Q: What does HSE06 hybrid DFT give for Rb2CaZn2S4(010) in C2/m, monoclinic (4.0 Å slab)?
A: The E_surf is 0.3 J/m2.

Task: estimate the vdW-DF-cx result for Cu3Al4 in R-3m, rhombohedral (remark: doubtful: it includes the strain energy of another functional's geometry).
Answer: ΔHf -0.1 eV atom⁻¹

Task: estimate the vdW-DF-cx result for Sr2Ir2GaGe in P4mm, tetragonal.
Answer: mean atomic volume 22 Å³ per atom

Task: estimate the DD-RSH-CAM result for ordered In0.25Al0.75P in P-4m2, tetragonal.
Answer: calculated maximum gap around the Fermi energy 2.200 eV and calculated E_gap (HOMO-LUMO) 2.200 eV

Task: estimate the r2SCAN meta-GGA result for Ca9Mg9Pd16Au2Si18 in P1, triclinic (middle pair) (remark: doubtful).
Answer: defect pairing energy (negative when pairing is favourable) 0.026 eV

Q: What does r2SCAN meta-GGA give for aluminum replacing indium in Ti4AuInC2 in P-6m2, hexagonal (on 1 of 4 sublattice sites)?
A: The length of lattice vector a is 3.088 Å, the unit cell dimension c is 13.84 Å, the average bond length at the dopant site (12 nearest neighbors) is 3.030 Å and the relative change in volume per atom is -0.995 %.

When Cu0.4Au0.6 (alloy) is measured, the mean surface energy is 0.91 J/m² (1123 K).
Task: estimate the HSE06 hybrid DFT result for Au3Cu2(001) in Immm, orthorhombic (15.0 Å slab) (remark: doubtful: it includes the strain energy of another functional's geometry).
Answer: E_surf 1.0 J/m2

Q: What does r2SCAN meta-GGA give for zinc replacing nickel in Ba3NiO4 in R-3c, rhombohedral (on 1 of 4 sublattice sites)?
A: The calculated maximum gap around the Fermi energy is 1.254 eV and the calculated E_gap (HOMO-LUMO) is 1.254 eV.